DFT results

compound & symmetry & case & functional & magnetic moment per atom [μB per atom] \\
\hline
Fe8Co2Si(1 0 0) surface & C2/m, #12 & thickness t = 13.7 Å & LDA & 2.00 \\
ordered Mo1.5W0.5CoNi4Cu & I4/mmm, #139 & - & PBEsol & 0.31 \\
U2BiN2(1 0 1) surface & I4/mmm, #139 & thickness t = 7.4 Å & PBEsol & 0.62 \\
Co2Ni3(1 1 0) surface & I4/mmm, #139 & thickness t = 5.2 Å & r2SCAN & 1.24 \\